Relaxed structures from a DFT study of an O vacancy near the interface of Al2O3 on Ga-terminated GaAs(001)

They can include metastable forms and reference structures, such as a clean host or a free molecule. Learned potentials proposed many of the starting structures, and made any amorphous part.

A periodic cell (Al56As48Ga56H2O94, charge -1, net moment 1 μB), relaxed in r2SCAN:
256
Lattice="11.3358 0 0 0 11.3358 0 -0.0466 0.1965 31.2178" pbc="T T T"
Ga 8.585 8.653 0.208
O 1.699 4.046 0.276
Ga 2.575 8.786 0.303
Ga 0.162 11.238 0.32
Ga 5.266 0.482 0.531
Ga 2.914 2.966 1.07
As 9.648 4.297 1.313
As 6.867 7.233 1.316
As 1.245 7.124 1.5
As 4.093 10.064 1.72
As 9.886 10.074 1.699
As 6.968 1.569 1.812
As 4.482 4.59 1.785
As 1.325 1.374 1.9
Ga 8.326 5.826 2.784
Ga 11.147 3.028 2.907
Ga 2.754 5.785 3.006
Ga 11.252 8.544 3.041
Ga 5.674 8.601 2.953
Ga 8.446 0.11 3.124
Ga 2.737 0.027 3.29
Ga 5.624 3.005 3.26
As 1.295 4.365 4.41
As 9.778 7.129 4.398
As 4.161 7.257 4.43
As 9.831 1.604 4.474
As 7.09 4.463 4.506
As 6.992 10.022 4.489
As 4.174 1.521 4.594
As 1.288 9.929 4.575
Ga 11.231 5.774 5.847
Ga 11.23 0.126 5.881
Ga 2.699 2.962 5.899
Ga 8.435 2.995 5.917
Ga 5.571 5.824 5.853
Ga 2.776 8.583 5.945
Ga 8.421 8.573 5.861
Ga 5.607 0.1 5.955
As 1.316 1.516 7.337
As 7.024 1.553 7.338
As 4.165 4.383 7.292
As 9.858 4.372 7.347
As 1.323 7.168 7.325
As 6.989 7.196 7.33
As 9.829 10.018 7.297
As 4.175 10.019 7.363
Ga 8.438 0.106 8.722
Ga 5.572 2.96 8.728
Ga 2.761 5.777 8.73
Ga 8.411 5.771 8.74
Ga 11.259 8.619 8.731
Ga 2.749 0.101 8.756
Ga 11.241 2.932 8.753
Ga 5.592 8.607 8.765
As 1.349 4.348 10.133
As 4.179 1.52 10.162
As 9.838 1.496 10.188
As 6.997 4.352 10.188
As 4.159 7.201 10.187
As 9.826 7.202 10.154
As 1.342 10.015 10.204
As 7.031 10.036 10.153
Ga 2.736 2.929 11.547
Ga 11.279 5.781 11.52
Ga 5.621 0.101 11.567
Ga 11.27 0.107 11.626
Ga 8.387 2.882 11.599
Ga 5.59 5.8 11.592
Ga 8.422 8.619 11.583
Ga 2.759 8.602 11.652
As 9.882 4.325 12.906
As 4.135 4.354 12.942
As 1.365 1.543 13.037
As 1.314 7.135 13.035
As 6.975 7.262 13.028
As 4.244 10.046 13.027
As 9.863 9.986 13.039
As 6.98 1.468 13.085
Ga 8.476 5.77 14.227
Ga 2.871 0.17 14.419
Ga 5.478 2.953 14.387
Ga 11.263 2.989 14.422
Ga 2.761 5.707 14.43
Ga 11.297 8.597 14.481
Ga 8.421 11.324 14.481
Ga 5.54 8.617 14.576
As 6.988 4.443 15.568
As 9.863 1.494 15.796
As 9.83 7.046 15.816
As 1.576 9.972 15.771
As 4.003 7.186 15.886
As 4.114 1.647 15.983
As 1.35 4.313 15.951
As 7.08 9.957 16.081
Ga 8.213 2.894 16.887
Ga 0.217 0.191 16.969
Ga 5.622 5.815 17.039
Ga 5.803 0.395 17.22
Ga 0.157 5.974 17.316
Ga 8.21 8.021 17.34
Ga 2.379 2.72 17.595
Ga 2.659 8.564 17.662
O 6.982 1.781 17.891
O 0.911 7.671 17.903
H 5.035 4.754 18.046
O 6.673 7.15 17.956
O 1.286 1.235 18.189
O 11.166 10.404 18.428
O 8.701 3.691 18.458
O 4.318 8.382 18.655
O 4.788 11.215 18.694
Al 11.114 8.696 18.809
O 11.252 5.083 18.927
O 9.435 7.999 18.863
O 2.825 3.878 19.005
O 2.315 9.973 19.223
Al 7.546 2.427 19.502
Al 5.83 7.608 19.543
Al 1.122 11.288 19.551
Al 10.029 3.869 19.678
Al 4.011 9.736 19.795
Al 5.214 0.772 20.111
O 6.393 3.772 20.094
Al 4.397 4.034 20.078
Al 1.387 4.744 20.117
O 4.936 6.055 20.224
O 6.926 0.742 20.322
O 9.137 2.296 20.309
O 0.346 3.16 20.344
O 1.895 6.585 20.288
O 7.355 6.898 20.412
O 6.083 9.289 20.453
Al 8.896 7.677 20.584
O -0.007 8.586 20.589
O 4.36 2.218 20.695
Al 7.24 5.189 20.829
O 10.906 11.276 20.777
O 9.054 4.897 20.875
O 1.867 0.877 21.002
Al 3.481 6.68 21.047
O 8.751 9.356 21.121
O 3.834 8.435 21.178
Al 7.343 10.489 21.21
O 4.287 11.003 21.194
O 3.11 4.645 21.279
Al 9.746 1.121 21.36
Al 0.588 7.063 21.416
Al 10.421 9.792 21.591
Al 0.909 2.203 21.665
O 0.325 5.278 21.658
Al 3.397 1.175 21.835
O 9.905 7.122 22.056
O 8.574 0.236 22.231
Al 5.033 9.263 22.254
Al 10.009 5.248 22.405
O 10.78 1.847 22.622
O 6.769 5.201 22.551
O 2.183 2.726 22.815
O 3.561 6.534 22.924
O 6.481 10.314 22.85
Al 3.009 4.463 23.033
O 1.07 7.67 23.026
O 6.042 7.856 23.059
O 6.687 2.115 23.285
O 9.034 3.852 23.334
O 10.776 9.677 23.321
Al 5.397 6.169 23.355
O 4.004 0.843 23.476
Al 7.245 3.799 23.554
O 4.649 4.351 23.649
O 3.734 9.395 23.615
Al 7.673 0.333 23.766
Al 10.661 7.605 23.84
Al 2.665 7.904 23.802
Al 9.856 2.45 24.013
O 10.661 5.81 24.036
Al 7.152 8.844 24.103
O 1.506 0.672 24.274
Al 5.353 1.614 24.296
Al 0.399 10.648 24.476
Al 3.096 10.883 24.475
Al 1.552 2.557 24.614
O 2.063 4.423 24.557
O 8.259 10.174 24.575
O 8.786 7.794 24.689
O 8.778 1.376 24.834
O 11.176 3.081 24.966
O 5.262 6.269 25.113
O 1.781 9.684 25.054
O 6.434 0.479 25.219
O 6.83 4.225 25.202
Al 5.021 4.433 25.449
Al 10.872 4.799 25.424
O 4.692 2.632 25.549
O 2.345 7.176 25.483
Al 9.491 9.367 25.522
O 11.039 8.16 25.578
O 6.113 8.942 25.638
O 10.626 10.759 25.819
Al 2.253 5.451 25.999
O 3.997 11.375 25.962
O 9.403 5.139 26.346
Al 1.343 8.449 26.259
Al 7.815 1.127 26.428
O 2.038 2.291 26.37
Al 5.854 7.322 26.36
Al 5.66 10.511 26.396
Al 8.956 7.086 26.534
Al 3.706 1.71 26.627
O 3.729 4.834 26.714
O 0.657 5.222 26.741
Al 7.619 4.557 26.8
O 7.329 6.495 26.83
O 7.943 2.759 27.029
O 8.875 8.896 27.103
Al 10.559 11.083 27.545
O 4.609 7.195 27.609
O 6.672 11.478 27.629
O 9.095 0.658 27.742
Al 0.872 2.308 27.774
O 6.059 4.461 27.837
O 2.106 8.975 27.806
O 4.836 9.815 27.886
O 0.727 0.554 28.009
O 10.678 3.153 28.005
O 9.95 6.918 28.018
Al 10.378 5.172 28.14
O 4.341 1.667 28.243
Al 4.571 5.468 28.253
Al 9.015 2.61 28.434
Al 3.762 8.515 28.402
O 11.021 9.691 28.498
O 8.601 4.515 28.704
Al 9.644 8.554 28.809
Al 4.853 11.317 28.79
Al 1.411 10.352 28.93
O 1.91 2.879 29.084
O 3.033 11.257 29.304
Al 7.688 11.426 29.254
O 3.181 5.416 29.371
Al 6.911 4.721 29.451
Al 3.129 1.701 29.573
O 0.135 5.362 29.577
O 5.668 5.933 29.739
O 8.423 9.816 29.705
O 8.286 1.757 29.831
Al 1.716 4.567 29.841
O 3.589 8.231 30.122
O 6.003 11.418 30.113
H 10.882 0.886 30.32
O 9.776 7.73 30.493
O 1.215 10.075 30.698
Ga 4.297 6.426 30.923
O 3.931 1.967 31.079
Ga 7.691 3.156 31.209
Ga 10.808 6.243 31.182

A periodic cell (Al56As48Ga56H2O94, charge -1, net moment 1 μB), relaxed in r2SCAN:
256
Lattice="11.3358 0 0 0 11.3358 0 -0.0466 0.1965 31.2178" pbc="T T T"
Ga 7.786 3.041 0.059
O 1.763 4.131 0.23
Ga 8.657 8.709 0.16
Ga 2.559 8.823 0.268
Ga 0.122 11.28 0.301
Ga 5.267 0.499 0.517
Ga 6.011 5.352 0.485
Ga 2.87 2.948 0.996
As 9.66 4.335 1.36
As 1.222 7.165 1.484
As 7.013 7.361 1.492
As 4.059 10.11 1.725
As 9.871 10.107 1.724
As 6.948 1.606 1.819
As 1.3 1.395 1.9
As 4.337 4.487 2.012
Ga 11.147 3.042 2.934
Ga 8.423 5.83 2.904
Ga 11.263 8.577 3.045
Ga 5.585 8.689 3.018
Ga 8.412 0.141 3.134
Ga 2.649 5.878 3.059
Ga 2.734 0.073 3.299
Ga 5.649 2.993 3.357
As 9.821 1.616 4.489
As 1.266 4.386 4.455
As 9.815 7.188 4.462
As 4.141 7.275 4.463
As 6.982 10.055 4.527
As 4.16 1.541 4.642
As 7.109 4.482 4.559
As 1.29 9.966 4.585
Ga 11.224 0.149 5.898
Ga 2.692 2.995 5.936
Ga 5.571 5.845 5.885
Ga 11.229 5.798 5.907
Ga 8.417 8.611 5.902
Ga 5.599 0.126 5.998
Ga 8.45 3.005 5.958
Ga 2.763 8.619 5.97
As 4.164 4.409 7.319
As 9.829 10.05 7.324
As 1.308 1.538 7.357
As 7.022 1.577 7.369
As 9.854 4.392 7.387
As 1.327 7.198 7.356
As 6.987 7.221 7.354
As 4.168 10.041 7.39
Ga 2.741 0.124 8.779
Ga 8.437 0.13 8.75
Ga 5.571 2.985 8.757
Ga 11.242 2.951 8.784
Ga 2.764 5.804 8.758
Ga 8.402 5.79 8.77
Ga 5.589 8.63 8.79
Ga 11.256 8.644 8.758
As 1.354 4.369 10.15
As 4.178 1.539 10.177
As 9.838 1.516 10.211
As 6.994 4.372 10.214
As 4.161 7.223 10.208
As 9.825 7.221 10.17
As 1.341 10.036 10.225
As 7.032 10.056 10.17
Ga 11.28 5.798 11.535
Ga 5.62 0.119 11.582
Ga 11.27 0.125 11.647
Ga 2.738 2.946 11.563
Ga 8.388 2.899 11.622
Ga 5.59 5.82 11.615
Ga 8.422 8.637 11.601
Ga 2.76 8.622 11.673
As 9.888 4.34 12.916
As 1.369 1.559 13.047
As 4.137 4.368 12.952
As 1.315 7.149 13.044
As 6.978 7.279 13.04
As 9.865 9.999 13.05
As 4.248 10.062 13.038
As 6.981 1.481 13.097
Ga 8.481 5.784 14.233
Ga 2.875 0.184 14.429
Ga 5.48 2.966 14.397
Ga 11.269 3.003 14.433
Ga 2.764 5.72 14.439
Ga 11.3 8.61 14.492
Ga 8.423 11.334 14.493
Ga 5.541 8.631 14.589
As 6.994 4.455 15.566
As 9.87 1.503 15.798
As 9.837 7.054 15.817
As 1.584 9.98 15.772
As 4.003 7.2 15.888
As 4.119 1.657 15.988
As 1.361 4.32 15.955
As 7.085 9.963 16.086
Ga 8.219 2.905 16.881
Ga 0.224 0.196 16.97
Ga 5.621 5.823 17.033
Ga 5.811 0.402 17.221
Ga 0.166 5.978 17.316
Ga 8.213 8.02 17.342
Ga 2.387 2.722 17.606
Ga 2.659 8.576 17.678
O 6.994 1.786 17.877
O 6.674 7.153 17.947
O 0.915 7.675 17.897
H 5.03 4.756 18.022
O 1.294 1.235 18.187
O 8.711 3.697 18.448
O 11.175 10.4 18.418
O 4.326 8.389 18.64
O 4.791 11.228 18.688
Al 11.115 8.694 18.806
O 11.263 5.081 18.918
O 9.441 7.99 18.855
O 2.836 3.881 19.008
O 2.327 9.971 19.218
Al 7.553 2.422 19.494
Al 5.828 7.607 19.539
Al 1.13 11.284 19.553
Al 10.04 3.867 19.668
Al 4.031 9.738 19.794
Al 5.217 0.778 20.111
O 6.399 3.767 20.077
Al 4.401 4.037 20.092
Al 1.397 4.745 20.119
O 4.933 6.042 20.211
O 6.932 0.744 20.306
O 9.15 2.29 20.29
O 0.356 3.158 20.335
O 1.907 6.585 20.282
O 7.353 6.895 20.398
O 6.091 9.294 20.426
Al 8.898 7.665 20.577
O 0 8.582 20.581
O 4.365 2.223 20.698
Al 7.243 5.185 20.812
O 10.916 11.265 20.762
O 9.059 4.899 20.853
O 1.875 0.877 20.995
Al 3.488 6.673 21.055
O 8.754 9.346 21.1
O 3.861 8.426 21.163
Al 7.349 10.483 21.192
O 4.291 11.004 21.183
Al 9.759 1.114 21.343
O 3.109 4.644 21.291
Al 0.596 7.06 21.408
O 0.328 5.275 21.639
Al 10.419 9.785 21.581
Al 0.922 2.206 21.661
Al 3.402 1.177 21.837
O 9.91 7.114 22.042
O 8.587 0.222 22.206
Al 5.048 9.249 22.256
Al 10.013 5.237 22.388
O 6.772 5.189 22.527
O 10.793 1.832 22.604
O 2.195 2.719 22.817
O 6.491 10.31 22.829
O 3.57 6.537 22.929
O 1.08 7.655 23.019
O 6.061 7.847 23.045
Al 3.013 4.47 23.054
O 6.693 2.096 23.257
O 9.046 3.83 23.295
O 10.783 9.662 23.305
Al 5.41 6.161 23.361
O 4.015 0.833 23.467
Al 7.255 3.778 23.514
O 3.758 9.382 23.606
Al 7.681 0.312 23.742
O 4.657 4.356 23.653
Al 10.67 7.585 23.825
Al 2.667 7.903 23.82
Al 9.866 2.434 23.993
O 10.669 5.791 24.014
Al 7.162 8.819 24.108
O 1.524 0.652 24.27
Al 5.37 1.594 24.287
Al 0.418 10.627 24.452
Al 3.114 10.868 24.465
Al 1.567 2.545 24.616
O 2.048 4.419 24.569
O 8.274 10.154 24.552
O 8.8 7.776 24.668
O 8.791 1.354 24.802
O 11.186 3.055 24.949
O 1.794 9.637 25.007
O 5.31 6.272 25.114
O 6.448 0.456 25.199
O 6.863 4.213 25.156
Al 10.911 4.779 25.397
O 4.727 2.615 25.541
Al 5.061 4.426 25.456
O 2.356 7.151 25.493
Al 9.505 9.351 25.499
O 11.042 8.126 25.566
O 6.136 8.924 25.646
O 10.656 10.724 25.801
O 4.009 11.365 25.947
Al 2.273 5.427 26.049
Al 1.349 8.427 26.247
O 9.429 5.114 26.31
Al 7.834 1.099 26.399
O 2.056 2.274 26.37
Al 5.89 7.301 26.385
Al 5.672 10.496 26.401
Al 8.995 7.062 26.501
Al 3.732 1.7 26.616
Al 7.653 4.542 26.737
O 3.779 4.82 26.662
O 0.651 5.197 26.745
O 7.376 6.473 26.816
O 7.94 2.737 26.996
O 8.894 8.875 27.082
Al 10.584 11.058 27.524
O 6.726 11.436 27.601
O 9.144 0.667 27.685
O 4.7 7.182 27.682
Al 0.88 2.276 27.77
O 6.051 4.47 27.754
O 2.101 8.974 27.77
O 4.814 9.804 27.862
O 0.74 0.524 28.007
O 10.686 3.124 27.978
O 9.965 6.889 28
Al 10.388 5.133 28.102
O 4.349 1.627 28.24
Al 4.517 5.465 28.299
Al 9.032 2.542 28.393
Al 3.752 8.478 28.422
O 11.02 9.67 28.499
O 8.614 4.468 28.658
Al 9.656 8.524 28.767
Al 4.767 11.249 28.828
Al 1.422 10.318 28.94
O 2.955 5.456 29.028
O 1.876 2.847 29.108
Al 7.649 11.413 29.235
Al 6.931 4.569 29.314
O 2.994 11.28 29.339
Al 3.128 1.716 29.555
O 0.058 5.311 29.599
O 8.412 9.805 29.686
O 8.271 1.712 29.789
Al 1.697 4.599 29.773
O 5.654 5.66 29.859
O 3.519 8.508 30.099
O 5.968 11.392 30.107
H 10.803 0.963 30.351
O 9.776 7.726 30.475
O 1.148 10.124 30.72
O 3.941 2.003 31.062
Ga 10.804 6.233 31.161

A periodic cell (Al56As48Ga56H2O94), relaxed in r2SCAN:
256
Lattice="11.3358 0 0 0 11.3358 0 -0.0466 0.1965 31.2178" pbc="T T T"
Ga 8.569 8.66 0.171
O 1.643 4.054 0.266
Ga 2.573 8.77 0.341
Ga 0.152 11.213 0.293
Ga 5.258 0.502 0.523
Ga 2.841 2.951 1.049
As 9.629 4.319 1.291
As 6.81 7.29 1.287
As 1.19 7.142 1.505
As 4.078 10.095 1.716
As 9.849 10.089 1.677
As 6.963 1.596 1.787
As 4.331 4.672 1.755
As 1.266 1.372 1.89
Ga 8.297 5.857 2.747
Ga 11.11 3.055 2.897
Ga 5.645 8.645 2.96
Ga 11.223 8.595 3.042
Ga 8.43 0.135 3.124
Ga 2.658 5.866 3.057
Ga 5.676 3.098 3.191
Ga 2.714 0.063 3.278
As 1.247 4.387 4.411
As 9.74 7.17 4.368
As 4.131 7.302 4.431
As 4.155 1.624 4.506
As 9.805 1.635 4.466
As 7.072 4.539 4.493
As 6.968 10.061 4.48
As 1.268 9.97 4.57
Ga 11.186 5.812 5.839
Ga 5.58 0.18 5.908
Ga 11.207 0.163 5.882
Ga 2.68 3.005 5.89
Ga 8.404 3.026 5.906
Ga 5.534 5.87 5.862
Ga 8.395 8.61 5.858
Ga 2.746 8.626 5.951
As 1.3 1.552 7.321
As 6.995 1.593 7.323
As 4.142 4.416 7.285
As 9.823 4.407 7.332
As 1.292 7.201 7.31
As 6.967 7.234 7.321
As 9.807 10.05 7.287
As 4.155 10.084 7.327
Ga 8.413 0.138 8.713
Ga 5.548 2.994 8.73
Ga 11.22 2.967 8.741
Ga 2.733 5.811 8.724
Ga 8.384 5.804 8.742
Ga 5.57 8.661 8.746
Ga 11.236 8.651 8.732
Ga 2.728 0.138 8.753
As 1.329 4.377 10.122
As 9.807 7.229 10.147
As 7.012 10.069 10.144
As 4.16 1.55 10.157
As 9.819 1.526 10.171
As 6.977 4.381 10.182
As 4.14 7.24 10.162
As 1.325 10.044 10.193
Ga 2.716 2.956 11.546
Ga 11.261 5.806 11.52
Ga 5.603 0.129 11.566
Ga 11.252 0.134 11.62
Ga 8.372 2.908 11.597
Ga 5.569 5.834 11.584
Ga 2.743 8.629 11.647
Ga 8.403 8.645 11.581
As 9.871 4.345 12.902
As 4.121 4.379 12.934
As 1.35 1.564 13.03
As 1.302 7.157 13.027
As 6.96 7.282 13.022
As 9.849 10.007 13.03
As 4.23 10.066 13.02
As 6.968 1.49 13.079
Ga 8.463 5.787 14.226
Ga 2.854 0.184 14.416
Ga 5.466 2.973 14.385
Ga 11.25 3.006 14.424
Ga 2.748 5.728 14.431
Ga 11.286 8.616 14.478
Ga 8.409 11.342 14.48
Ga 5.529 8.638 14.574
As 6.981 4.455 15.568
As 9.855 1.505 15.797
As 9.828 7.056 15.812
As 1.569 9.98 15.769
As 1.348 4.321 15.95
As 3.999 7.202 15.884
As 4.109 1.652 15.979
As 7.074 9.966 16.078
Ga 8.201 2.901 16.889
Ga 0.21 0.196 16.971
Ga 5.618 5.83 17.037
Ga 5.794 0.395 17.225
Ga 0.155 5.976 17.318
Ga 8.212 8.027 17.341
Ga 2.381 2.716 17.593
Ga 2.66 8.561 17.669
O 6.975 1.78 17.893
O 0.912 7.67 17.904
H 5.03 4.772 18.044
O 6.677 7.157 17.957
O 1.288 1.233 18.188
O 11.169 10.404 18.43
O 8.697 3.686 18.464
O 4.319 8.368 18.669
O 4.788 11.208 18.704
Al 11.118 8.696 18.813
O 11.253 5.078 18.927
O 9.439 8 18.865
O 2.834 3.864 19.008
O 2.318 9.962 19.222
Al 7.548 2.416 19.504
Al 5.839 7.599 19.549
Al 1.127 11.281 19.55
Al 10.031 3.86 19.677
Al 4.009 9.722 19.805
Al 5.218 0.757 20.124
O 6.393 3.759 20.099
Al 4.404 4.012 20.087
Al 1.392 4.734 20.113
O 4.953 6.046 20.238
O 6.932 0.726 20.329
O 9.142 2.283 20.309
O 0.35 3.152 20.341
O 1.905 6.573 20.288
O 7.367 6.889 20.413
O 6.085 9.275 20.468
Al 8.908 7.666 20.587
O 0 8.576 20.595
O 4.367 2.202 20.715
Al 7.24 5.181 20.828
O 10.914 11.261 20.785
O 9.058 4.885 20.881
O 1.876 0.865 21.001
Al 3.491 6.666 21.047
O 8.758 9.341 21.135
O 3.83 8.422 21.194
Al 7.35 10.474 21.216
O 4.291 10.986 21.21
O 3.119 4.631 21.282
Al 9.752 1.107 21.358
Al 0.6 7.053 21.417
Al 10.43 9.779 21.603
Al 0.916 2.191 21.657
O 0.338 5.267 21.66
Al 3.399 1.159 21.851
O 9.92 7.11 22.062
O 8.585 0.22 22.237
Al 5.035 9.252 22.26
Al 10.02 5.238 22.403
O 10.79 1.835 22.619
O 6.775 5.185 22.554
O 2.194 2.704 22.816
O 3.574 6.508 22.931
O 6.489 10.298 22.862
Al 3.019 4.444 23.032
O 1.089 7.656 23.033
O 6.044 7.84 23.076
O 6.702 2.093 23.289
O 9.049 3.839 23.342
O 10.791 9.654 23.338
Al 5.407 6.149 23.36
O 4.012 0.823 23.498
Al 7.259 3.78 23.546
O 3.735 9.374 23.635
O 4.656 4.324 23.655
Al 7.685 0.314 23.768
Al 10.685 7.593 23.846
Al 2.685 7.872 23.805
Al 9.868 2.43 24.011
O 10.681 5.797 24.037
Al 7.156 8.832 24.107
O 1.52 0.647 24.276
Al 5.37 1.595 24.299
Al 0.416 10.623 24.495
Al 3.108 10.86 24.498
Al 1.565 2.528 24.607
O 2.075 4.402 24.561
O 8.266 10.155 24.584
O 8.805 7.777 24.697
O 8.788 1.36 24.838
O 11.191 3.054 24.969
O 5.26 6.241 25.127
O 1.797 9.686 25.122
O 6.444 0.457 25.233
O 6.84 4.203 25.195
Al 5.03 4.406 25.447
Al 10.893 4.775 25.411
O 2.364 7.157 25.497
Al 9.506 9.353 25.52
O 4.714 2.608 25.561
O 11.062 8.146 25.593
O 6.121 8.917 25.656
O 10.628 10.753 25.823
Al 2.267 5.429 25.997
O 4.014 11.34 25.995
O 9.424 5.114 26.338
Al 1.369 8.424 26.295
Al 7.821 1.11 26.422
O 2.059 2.266 26.366
Al 5.865 7.294 26.369
Al 5.666 10.477 26.414
Al 8.971 7.069 26.52
Al 3.725 1.686 26.63
O 3.735 4.805 26.737
O 0.67 5.2 26.743
Al 7.644 4.535 26.774
O 7.346 6.467 26.827
O 7.964 2.74 27.03
O 8.883 8.88 27.103
Al 10.573 11.069 27.545
O 4.633 7.153 27.641
O 6.661 11.466 27.646
O 9.095 0.631 27.752
Al 0.896 2.286 27.763
O 6.089 4.428 27.835
O 2.146 8.908 27.88
O 4.858 9.766 27.945
O 0.751 0.532 28.011
O 10.706 3.129 28
O 9.967 6.901 28.005
Al 10.414 5.16 28.109
Al 4.608 5.422 28.249
O 4.35 1.652 28.252
Al 9.045 2.595 28.425
Al 3.807 8.452 28.487
O 11.043 9.67 28.488
O 8.648 4.494 28.702
Al 9.656 8.536 28.787
Al 4.886 11.307 28.789
Al 1.43 10.329 28.929
O 1.929 2.872 29.078
Al 7.708 11.426 29.246
O 3.057 11.232 29.325
Al 6.972 4.69 29.424
O 0.175 5.379 29.547
O 3.276 5.357 29.462
Al 3.138 1.681 29.571
O 5.757 5.923 29.725
O 8.431 9.813 29.69
O 8.319 1.751 29.834
Al 1.734 4.554 29.832
O 6.019 11.431 30.127
O 3.663 8.052 30.243
H 10.896 0.843 30.275
O 9.764 7.722 30.478
O 1.231 10.042 30.697
Ga 4.425 6.321 30.914
O 3.911 1.987 31.087
Ga 10.802 6.235 31.145
Ga 7.715 3.141 31.181
